Calculated properties

Q: What does DFT (PBEsol) give for the (42$\bar{6}$1) twin interface in Ru (hcp) (remark: not checked against measurements)?
A: The work of separation is 5.50 J/m².

Q: What does RPBE give for Σ3 [1$\bar{1}$0] asymmetric tilt grain boundary with (7 7 $\bar{1}$1)/($\bar{5}$ $\bar{5}$ 13) boundary planes in fcc Ir (remark: not checked against measurements)?
A: The work of separation is 3.84 J/m².

Q: What does DFT (PBEsol) give for the Σ3 asymmetric [1$\bar{1}$0] tilt GB with boundary planes (44$\bar{5}$) and ($\bar{2}$$\bar{2}$7) in CsCl-type RhAl (remark: not checked against measurements)?
A: The work of separation is 4.05 J/m².

Task: estimate the RPBE result for the Σ13 (431)[-111] symmetric tilt grain boundary in fcc Al (remark: not checked against measurements).
Answer: work of separation 1.34 J/m²

Task: estimate the DFT (PBEsol) result for the (431) twin boundary in C11b MoSi2 (remark: not checked against measurements).
Answer: work of separation 3.52 J/m²

Task: estimate the DFT (PBEsol) result for the (021) twin boundary in NiSi of MnP structure type (remark: not checked against measurements).
Answer: work of separation 3.40 J/m²

Task: estimate the RPBE result for the Σ83 [1$\bar{1}$0]/(119) STGB of an fcc silver bicrystal (remark: not checked against measurements; a lower structure may exist; the cut leaves faces that lie above the crystal's plain ones; may depend on the cell's size).
Answer: work of separation 1.09 J/m²

Q: What does DFT (PBEsol) give for the (20-21) twin boundary in WC-type MoP (remark: not checked against measurements)?
A: The work of separation is 3.32 J/m².